Computed values

LiZn2AlSe4 (I-4) by PBEsol => average electron effective mass 0.16 m_0
Y4Te3S4 (C2/m) by r2SCAN => average electron effective mass 0.38 m_0
SnCaCl6 (P312) by mTASK => average electron effective mass 1.37 m_0
InScO3 (P2/m), fixed GaInO3 cell by PBEsol => average electron effective mass 0.55 m_0
TlAgNa2F6 (R3) by SG4 => average electron effective mass 0.59 m_0
InAl7As7P (Cm), -3% biaxial strain in the (100) plane by r2SCAN (remark: doubtful) => average electron effective mass 0.32 m_0
Ta2AlLaO8 (P2) by PBEsol (remark: doubtful) => average electron effective mass 3.10 m_0
C14H12N2O4 (P-1), (001) plane strained biaxially by -1.6% by r²SCAN+rVV10 (remark: doubtful: the cell may not be fully relaxed) => average electron effective mass 3.08 m_0
Ta2LuYO8 (I-4) by PBEsol => average electron effective mass 1.88 m_0
Ag2SrS2 (P-3m1) by r2SCAN => average electron effective mass 0.19 m_0
AuNa3Te2 (I4132) by PBEsol => average electron effective mass 0.25 m_0
HfBi12O20 (I23), (001) plane strained biaxially by +3.6% by TPSS => average electron effective mass 0.59 m_0
beta-tridymite SiO2, [11-20], [0001] shear strain component = +2.25% by mTASK => average electron effective mass 0.58 m_0; vs measured: SiO2 (amorphous): electron mass 0.5 m_e (film, tunnelling effective mass, thermally grown thin oxide, Fowler-Nordheim tunnelling)
Ag2KPCl6 (R3) by vdW-DF2 => average electron effective mass 0.85 m_0
Cl (C2/m) by r²SCAN+D3(BJ) (remark: doubtful) => average electron effective mass 0.81 m_0
SiCl4 (I-43m), at 1 GPa by rev-vdW-DF2 => average electron effective mass 0.72 m_0